HSE06 with spin-orbit coupling where it matters, at 300 K run on orthorhombic Ga4Ge3O12 (Pnma) finished: n-type DOS effective mass m_d* at the HSE06 level = 0.32 m0
HSE06 with spin-orbit coupling where it matters, at 300 K run on triclinic ordered BeGe0.5Si3.5O9 (P1), carriers: electrons finished: n-type DOS effective mass m_d* at the HSE06 level = 0.68 m0
HSE06 with spin-orbit coupling where it matters, at 300 K run on monoclinic La2Ti2SiO9 (C2/m) finished: n-type DOS effective mass m_d* at the HSE06 level = 7.08 m0
HSE06 with spin-orbit coupling where it matters, at 300 K run on triclinic BaMg3Ga2Ge2O10Cl2 (P-1) finished: n-type DOS effective mass m_d* at the HSE06 level = 0.44 m0
HSE06 with spin-orbit coupling where it matters, at 300 K run on johachidolite CaAlB3O7 finished: n-type DOS effective mass m_d* at the HSE06 level = 0.83 m0
HSE06 with spin-orbit coupling where it matters, at 300 K run on monoclinic ordered Sc0.125Al0.875N (Cm) finished: n-type DOS effective mass m_d* at the HSE06 level = 0.31 m0
HSE06 with spin-orbit coupling where it matters, at 300 K run on SrSi4O9 (Ima2) finished: n-type DOS effective mass m_d* at the HSE06 level = 0.51 m0
HSE06 with spin-orbit coupling where it matters, at 300 K run on SrSiO2(OH)2 (Fdd2) finished: n-type DOS effective mass m_d* at the HSE06 level = 0.44 m0
HSE06 with spin-orbit coupling where it matters, at 300 K run on orthorhombic Ba3SiO (Pnma), carriers: electrons finished: n-type DOS effective mass m_d* at the HSE06 level = 0.40 m0
HSE06 with spin-orbit coupling where it matters, at 300 K run on tetragonal CdSb2O4 (P42/mbc), carriers: electrons finished: n-type DOS effective mass m_d* at the HSE06 level = 0.81 m0